First-principles data

Within PBE, a sheet of ScSbSe2Te (+1% biaxial strain in its plane) (remark: doubtful) is found to have an electron affinity χ of 5.0 eV.
A two-dimensional structure of CdGeI6 (biaxial in-plane strain ε = +1.6%) was studied in PBEsol, where its electron affinity χ equals 5.7 eV.